First-principles data

## non-crystalline InGaZnO4, O atom (bonded to 1 In, 1 Ga and 2 Zn; 3.23 Å from the defect) at interstitial H (charge -1; as a hydroxyl; nearest metals Ga at 2.4 Å, Ga at 2.5 Å, Zn at 2.8 Å, Ga at 2.9 Å and Ga at 3.1 Å)
LAK on r²SCAN geometries results
remark: such values missed their lab check; a learned potential made the glass; metals trap two of the electrons, and in HSE06 such forms are almost never as stable as charge +1
quadrupole coupling C_Q of ¹⁷O: 1.99 MHz